First-principles data

According to DFT-LDA, the point defect Cd$_{\mathrm{Te}}$ in hexagonal GaTe (1 in 16) (remark: doubtful: it includes the strain energy of another functional's geometry) has an energy of substitution of 2.2 eV.

At the r2SCAN-L level, the point defect Pb$_{\mathrm{Al}}$ in Fe$_6$GaAl (P4/mmm) (1 in 4) (remark: doubtful: it includes the strain energy of another functional's geometry) shows an energy of substitution of 2.6 eV.

At the HSE06 hybrid DFT level, the point defect Si$_{\mathrm{Ge}}$ in TiRuGe (Pnma) (1 in 8) (remark: doubtful: the cell isn't fully relaxed) shows an energy of substitution of -0.7 eV.

At the r2SCAN+SOC level, the point defect Zn$_{\mathrm{Ca}}$ in Ca$_3$AlO (Pm-3m) (1 in 24) (remark: doubtful) shows an energy of substitution of 1.9 eV.